{"formula": "As dangling bond (backed by two Ga and one In) with S in place of the As near the interface of Al2O3 on In0.5Ga0.5As(110)", "case": "0.6 Å into the In0.5Ga0.5As from interface 1, its upper (110) face against Al2O3", "xc": "HISS", "remark": "one site in one model; one charge is only metastable; the carrier is trapped on other atoms nearby; the same calculation in HSE06 missed its lab check", "transition level above valence band of In0.5Ga0.5As (+1/0) [eV]": -0.11}
{"formula": "subsurface B_i below TiN(100)", "case": "B areal density 1.4 nm⁻², energetically preferred site between 2.15 and 4.3 Å deep", "xc": "rev-vdW-DF2", "largest displacement of a host atom [Å]": 0.49, "strain energy of the host lattice [eV]": 3.50}
{"formula": "N dangling bond (backed by two Si) with Se in place of the N near the interface of SiO2 on Si3N4", "case": "z = 4.4 Å into amorphous Si3N4, with z = 0 at interface 1", "xc": "TASK", "remark": "one site in one model; one charge is only metastable; the glass itself may hold the carrier; the same calculation in HSE06 missed its lab check", "transition level above valence band of amorphous Si3N4 (+2/+1) [eV]": -0.01}
{"formula": "Si2CN4", "sg": "Aea2, No. 41", "case": "Pt replacing Si", "xc": "r2SCAN with HSE06 band edges", "remark": "such peaks were too low in GaN", "emission peak if radiative (electron capture at charge 0) [eV]": 2.77}
{"formula": "ZrS2", "sg": "P-3m1, No. 164", "case": "1T polytype, shearing of (0001) planes in the [-1100] direction, other stresses allowed to relax", "xc": "r2SCAN+rVV10", "remark": "the indices depend on the axes' setting, which may be turned 180° about c from the usual one", "stiffness of the softest long-wavelength acoustic wave (at 10.5% shear strain) [GPa]": 0.8}
{"formula": "an adlayer of N(CH3)2 on Al/Cu-terminated θ-CuAl2(101)", "case": "1.41 nm² cell", "xc": "optB88-vdW//rev-vdW-DF2", "remark": "not checked against measurements; the surface itself rearranges; may be far too high, as forms that rebuild the surface were set aside", "mean formation energy per adsorbate (6.4 per nm², against CH4(g), NH3(g) and H2(g)) [eV]": 1.64}
{"formula": "amorphous In-Ga oxide (In:Ga = 1:5)", "case": "O atom (neighbours Ga at 1.86 Å (which has 4 O), Ga at 1.94 Å (6 O), In at 2.13 Å (6 O)), defect-free, quenched sample 8, 1 eV broadening, energy scale calibrated to ZnO's measured peak", "xc": "LAK with a full core hole on r2SCAN geometries", "remark": "not checked against measurements; a learned potential made the glass", "peak cross-section of the O K-edge absorption (1st of 3 peaks) [Mb]": 0.81, "peak cross-section of the O K-edge absorption (2nd of 3 peaks) [Mb]": 1.13, "peak cross-section of the O K-edge absorption (3rd of 3 peaks) [Mb]": 0.36}
{"formula": "amorphous indium gallium zinc oxide with an atomic ratio of In:Ga:Zn = 2:1:1", "case": "nearest metal to an H on metal at interstitial H (charge -1)", "xc": "LAK on r2SCAN geometries", "remark": "such values missed their lab check; a learned potential made the glass; some sites include a lasting rearrangement of the glass; most sites probably have a lower form", "size of the quadrupole coupling C_Q of ⁷¹Ga (highest of 8 sites where that is Ga) [MHz]": 29.0, "scatter (1σ) of the size of the quadrupole coupling C_Q of ⁷¹Ga (over 8 sites where that is Ga) [MHz]": 9.6}
{"formula": "C", "sg": "Fd-3m, No. 227", "case": "defect pair of N at a substitutional site and Si at a substitutional site, charge 0, spin 1/2, about Cs symmetry, nucleus: C with 4 C at 1.53 to 1.55 Å, 2.34 Å from the atom with the most spin, mean of 2 alike", "xc": "PBEsol on HSE06 geometries", "isotropic ¹³C hyperfine coupling a [MHz]": 36.4, "axial ¹³C hyperfine coupling b (A∥ = a + 2b) [MHz]": 3.00, "net spin on the atom (in its Voronoi cell) [electrons]": 0.031}
{"formula": "Sc/H co-substituted polar orthorhombic Hf0.5Zr0.5O2, Sc at 6.25% of the cation sublattice and H at 3.12% of the anion sublattice", "case": "stress-free, one Hf15Zr15Sc2O62H2 SQS, homogeneous ferroelectric reversal, oxygen shifting across the cation planes via the Pbcm phase", "xc": "LDA", "remark": "the same calculation in r2SCAN+rVV10 missed its lab check; real films switch at far lower fields", "intrinsic coercive field from the path's steepest slope (forward) [MV/cm]": 15.7, "intrinsic coercive field from the path's steepest slope (backward) [MV/cm]": 15.6}
{"formula": "diamond cubic Si", "sg": "Fd-3m", "case": "interstitial Si, net spin 0 μB at charge +2 and 1 μB at charge +1", "xc": "HISS", "remark": "one charge is never the lowest (negative U); such values missed their lab check", "relaxation energy (charge +2, from the geometry of charge +1) [eV]": 0.43, "Huang Rhys factor (charge +2, from the geometry of charge +1)": 22, "effective phonon energy (charge +2, along the +2/+1 configuration coordinate) [meV]": 19, "effective phonon energy (charge +1, along the +2/+1 configuration coordinate) [meV]": 20, "emission width at 0 K (hole capture at charge +1) [eV]": 0.21}
{"formula": "reactant-side complex (gas-phase ligand exchange, WH2F4 + BH3 → WH3F3 + BH2F)", "case": "2S+1 = 1", "xc": "ωB97M-V//ωB97X-D3(BJ)", "remark": "not checked against measurements", "enthalpy at 298 K relative to the separated reactants [kJ/mol]": -97.7}
{"formula": "cluster of 5 Mg atoms on the bare InP(110) surface", "case": "lowest-energy flat-lying configuration", "xc": "r2SCAN+rVV10", "remark": "the flat form isn't level", "shortest Mg-Mg distance within the cluster [Å]": 2.95, "shortest distance to a surface P atom [Å]": 2.50, "net Bader charge on the cluster [e]": 5.93, "net Hirshfeld spin moment on the cluster [μB]": 0.0, "adhesion energy against the free cluster frozen in this shape (positive if bound) [eV]": 7.51}
{"formula": "Ta2N", "sg": "P-3m1, No. 164", "case": "freestanding 0.47-nm-thick (01-11)-oriented thin film, 6 atomic planes, Ta termination top and bottom, bulk-truncated d12(Ta–N) = 0.18 Å, 300 K, I ∥ [2-1-10]", "xc": "PBEsol + non-self-consistent spin-orbit coupling on rescaled r2SCAN geometries", "remark": "not checked against measurements; very sensitive to the Fermi level", "ballistic conductance per width (Fermi level shifted by -0.2 eV) [G₀/nm]": 2.63, "ballistic conductance per width (Fermi level shifted by -0.1 eV) [G₀/nm]": 2.52, "ballistic conductance per width (Fermi level shifted by +0.1 eV) [G₀/nm]": 3.85, "ballistic conductance per width (Fermi level shifted by +0.2 eV) [G₀/nm]": 4.38}
{"formula": "non-crystalline In-Zn oxide of metal composition In:Zn = 1:2", "case": "O atom (neighbours Zn at 1.97 Å (which has 4 O), In at 2.06 Å (4 O), Zn at 2.13 Å (4 O), In at 2.28 Å (6 O)), defect-free, melt-quenched sample 5, broadened by 1 eV, energy scale aligned to the experimental peak of ZnO", "xc": "LAK with a full core hole on r2SCAN geometries", "remark": "such values missed their lab check; a learned potential made the glass", "onset of the O K-edge absorption (where the cross-section reaches 0.25 Mb) [eV]": 531.02, "centroid of the O K-edge absorption (over 528 to 548 eV) [eV]": 538.05, "peak energy of the O K-edge absorption (1st of 3 peaks) [eV]": 533.8, "peak energy of the O K-edge absorption (2nd of 3 peaks) [eV]": 536.4, "peak energy of the O K-edge absorption (3rd of 3 peaks) [eV]": 540.9}
{"formula": "Cl transfer to the surface (MoOCl4* → MoOCl3* + Cl*) on the Si-terminated Mo3Si(110) slab with a preadsorbed I layer of 5.2 atoms nm⁻²", "case": "A = 1.35 nm²", "xc": "RPBE//rev-vdW-DF2", "remark": "only an estimate, as no saddle converged; it binds differently on the clean surface", "energy of the transition state less that on the clean surface, both relative to the gas [eV]": 1.50}
{"formula": "aminated monoclinic HfO2(001), with 3.8 bridging NH2 and 3.8 bridging OH per nm²", "case": "band of the antisymmetric C-H stretch of CH3 bonded to Si (6 modes per cell) at the reacting site after the step N-H* + SiMe3(NMe2) → N-SiMe3* + HNMe2, 1.1 nm² cell", "xc": "PBEsol", "remark": "the product may have lower forms", "mean length of the stretching bonds [Å]": 1.104}
{"formula": "a shorted capacitor of polar (Pca21) HfO2 (111) between Ru(0001) electrodes", "case": "6 cation planes thick, hcp Ru strained to fit the film, abrupt single-domain model, polarization counted from cubic fluorite, with 1 O added for each outermost cation at its top interface, at the top electrode", "xc": "RPBE on r2SCAN+rVV10 geometries", "remark": "the same calculation in r2SCAN+rVV10 missed its lab check; includes any change in the interface's bonding", "change in the electron barrier on polarization switching (pointing away from the electrode minus toward it) [eV]": -0.09}
{"formula": "Si3H8 adsorbed on (112)-oriented, Si-terminated tetragonal MoSi2 after prior adsorption of 5.6 I atoms/nm²", "case": "A = 1.24 nm²", "xc": "r2SCAN+rVV10//rev-vdW-DF2", "remark": "the same calculation in rev-vdW-DF2 missed its lab check on clean surfaces; the surface itself rearranges; the search may have missed a lower arrangement of the layer", "adsorption energy (negative if bound) [eV]": -0.46, "change in adsorption energy from the clean surface (positive if weaker) [eV]": 0.07}
{"formula": "baddeleyite (ZrO2)", "case": "defect pair of Sc replacing Zr and H at an interstitial site, charge -1, spin 1/2, about C1 symmetry, nucleus: Zr with 7 O at 2.04 to 2.29 Å, 3.39 Å from the atom with the most spin", "xc": "r2SCAN on HSE06 geometries", "remark": "this charge is never the stable one", "net spin on the atom (in its Voronoi cell) [electrons]": 0.053}
{"formula": "Nb4N3", "sg": "I4/mmm, No. 139", "case": "Si replacing N, most stable of the symmetry-inequivalent sites", "xc": "r²SCAN", "remark": "not checked against measurements", "solution energy (against bulk Si and N2) [eV]": 5.44}
{"formula": "the reaction CC(O)CHC(C)O* → CCCHC(C)O* + O* on Al/Cu-terminated η2-CuAl(001) (axes b < c < a)", "xc": "RPBE//rev-vdW-DF2", "remark": "not checked against measurements; the surface itself rearranges", "reaction energy (each species adsorbed separately) [eV]": -0.94}
{"formula": "amorphous In-Ga-Zn oxide (In:Ga:Zn = 1:1:4)", "case": "O atom (of a hydroxyl; neighbours Ga at 1.92 Å (which has 5 O), Zn at 2.00 Å (4 O), In at 2.35 Å (6 O); H at 1.008 Å; 1.01 Å from the defect) at interstitial H (charge +1; as a hydroxyl; nearest metals Zn at 2.4 Å, Ga at 2.4 Å, Zn at 2.6 Å, In at 2.7 Å and Ga at 2.8 Å), 1 eV broadening, energy scale calibrated to ZnO's measured peak", "xc": "r2SCAN with a full core hole", "remark": "such values missed their lab check; a learned potential made the glass; includes a lasting rearrangement of the glass", "onset of the O K-edge absorption (where the cross-section reaches 0.25 Mb) [eV]": 534.03, "centroid of the O K-edge absorption (over 528 to 548 eV) [eV]": 539.62, "peak energy of the O K-edge absorption (1st of 3 peaks) [eV]": 535.7, "peak energy of the O K-edge absorption (2nd of 3 peaks) [eV]": 539.4, "peak energy of the O K-edge absorption (3rd of 3 peaks) [eV]": 546.7}
{"formula": "zinc-blende CdTe", "case": "Mo replacing Cd, spin-polarized, total moment 3 μB at charge state +1 and 4 μB at charge state 0", "xc": "HISS", "mass-weighted displacement ΔQ between the charge states (+1/0) [amu^½ Å]": 5.78, "largest displacement of an atom between the charge states (+1/0) [Å]": 0.23}